HSE06 gives Bi substituting for Ti in Ruddlesden–Popper Sr3Ti2O7 [I4/mmm] (1 in 8) (remark: doubtful) a total spin magnetic moment of the cell of 0.500 μB and a maximum site-projected spin moment of 0.099 μB.

r2SCAN+rVV10 predicts that a neutral vacant In site (site 8 of 8) in rhombohedral In8P3As4Sb [R3m] (simulation box of 48 atoms) (remark: doubtful: the moment doesn't fit the electron count, so bands are partly filled on this k-mesh) has a total spin magnetic moment of the cell of 1.961 μB and a maximum site-projected spin moment of 0.514 μB.

HISS gives a Fe dopant on a Mn site in triclinic Ta2MnSe4 [P-1] (1 out of 4) a total spin magnetic moment of the cell of 0.963 μB and a maximum site-projected spin moment of 4.434 μB.

r2SCAN+rVV10 gives a neutral Te vacancy (site 2 of 3) in W2Mo2S5Te3 [P3m1] (48-atom cell) a total spin magnetic moment of the cell of 0.088 μB and a maximum site-projected spin moment of 0.029 μB.